Within r²SCAN+U, Na₂NiV₂O₄F₆·2H₂O (space group No. 14) is found to have a r.m.s. amplitude of vibration of hydrogen parallel to the a axis at 298 K of 0.207 Å, an rms displacement of H along the b axis at 298 K of 0.260 Å, a H c-axis RMS displacement at 298 K of 0.186 Å, a r.m.s. amplitude of vibration of fluorine parallel to the a axis at 298 K of 0.117 Å, an rms displacement of F along the b axis at 298 K of 0.119 Å and a F c-axis RMS displacement at 298 K of 0.107 Å. Within HSE06, Ag₅Cl₂PS₄ (space group No. 38) is found to have an electronic dielectric constant of 5.21, a real part of the refractive index of 2.28, an optical anisotropy Δn of 0.103, a R (below Eg) of 0.153 and an electronic dipole polarizability of 36.0 Å³ per formula unit. AlBr₆Ir (space group No. 5) (evaluated at temperature T = 600 K) was studied in r²SCAN+rVV10, where its cubic force at classical thermal amplitudes (% of harmonic) equals 22, its four-phonon share of heat-carrying phonon scattering in per cent equals 13 and its wave-like tunneling share of κL in percent equals 4. Ba₂CuO₈PtY₂ (space group No. 62) was studied in r2SCAN, where its F_vib including zero-point energy at 50 K equals 54 meV atom⁻¹, its F_vib including zero-point energy at 100 K equals 52 meV atom⁻¹, its F_vib including zero-point energy at 200 K equals 40 meV atom⁻¹, its F_vib including zero-point energy at 298 K equals 19 meV atom⁻¹, its F_vib including zero-point energy at 600 K equals -81 meV atom⁻¹ and its F_vib including zero-point energy at 1000 K equals -272 meV atom⁻¹.